{"compound": "tetragonal EuRu2P2", "space_group": "No. 139", "system": "neutral B interstitial, 25-atom supercell, referenced to the pure elements", "method": "DFT-PBEsol", "energy of formation [eV]": 2.43}